DFT results

- Si3≡Si• dangling bond near the SiO2/Si(001) interface, model 3, 0.8 Å into the Si from interface 2, total charge +1, reaction: Si-H + H on an anion → bare Si + H2: r2SCAN (remark: one path at one site in one model; the H2 is bound to the site; the same calculation in HSE06 missed its lab check) activation energy of the reverse reaction 0.21 eV
- O interstitial in an amorphous In-Ga mixed oxide (In:Ga = 1:2 by moles of metal), at a site where it rests at charge 0 as a peroxide ion, with O bonded to Ga at 1.95 Å, In at 2.20 Å, and O bonded to Ga at 2.02 Å, In at 2.17 Å: HSE06 (remark: a learned potential made the glass; not checked against measurements, and a related check on crystals missed; a single hole may be bound too weakly; one site in one model) trap depth Ec − Et (-/0) 0.72 eV, trap depth Ec − Et (2-/-) 1.34 eV, trap level Et − Ev (-/0) 2.16 eV, trap level Et − Ev (2-/-) 1.55 eV
- BN (boron nitride) [F-43m], Cu-for-B substitution, charge -2, atom: B with 4 N at 1.48 to 1.59 Å, 2.6 Å from the defect: PBEsol ΔSCF on r²SCAN geometries (remark: such values missed their lab check, which had only other elements) B 1s BE shift vs. pristine crystal -1.50 eV
- elementary step CH3OH* + * → CH3* + OH* on Si-terminated TiSi2(111) in the C54 phase: harmonic transition-state theory on r²SCAN+rVV10//rev-vdW-DF2 (remark: the same calculation in rev-vdW-DF2 missed its lab check on barriers; a structure isn't fully relaxed) log10 of the forward rate constant in s⁻¹ at 200 °C 5.4, log10 of the forward rate constant in s⁻¹ at 300 °C 7.0, log10 of the forward rate constant in s⁻¹ at 400 °C 8.1, log10 of the site-normalized backward rate constant in s⁻¹ at unit coverages, 300 °C -5.4, log10 of the reaction probability per gas-surface collision at 300 °C -5.0
- wurtzite AlN [P63mc], Al on N's site, charge +1, spin 3/2, about C3v symmetry: PBEsol on HSE06 geometries (remark: such values missed their lab check; not corrected for spin contamination; values under 150 MHz may be the supercell's) spin-spin contribution to the zero-field splitting D -78 MHz, spin-spin ZFS parameter abs(ESS) 0.00 MHz
- the reaction RuCp2* → Ru(Cp)* + (Cp)* on Ru(0001) precovered with 1.9 (Cp) per nm², 1.59 nm² cell: r²SCAN+rVV10//rev-vdW-DF2 (remark: the same calculation in rev-vdW-DF2 missed its lab check on clean surfaces' barriers; DFT didn't follow the whole path) activation barrier relative to the adsorbed reactant 1.29 eV, transition-state level on the energy profile, with the gas-phase reactant as zero 0.53 eV
- α-cristobalite SiO2 (101) with a trimethylsiloxy grafting density of 2.4 nm⁻² and a surface OH density of 2.4 nm⁻², O atom (in O3; bonded to O, and to C of the surface; accepting an H bond from O) of reacted O3 (turned into CH3O3 (with CH3 from the slab, on Si)), coverage 0.61 per nm²: PBEsol ΔSCF on r²SCAN+rVV10 geometries (remark: not checked against measurements; one of several forms of this termination; other products may be lower; less sure, as electrons probably drifted into a level that the hole pulls down) core-level O 1s binding-energy shift (relative to O bonded to 2 O in gaseous O3) -8.20 eV
- SiN(C(CH3)(NCH3))(CH3) adsorbed on Ru/Si-terminated CsCl-type RuSi(110): rev-vdW-DF2 (remark: this method missed its lab check) formation energy with CH4(g), NH3(g), SiH4(g) and H2(g) as reference species 2.95 eV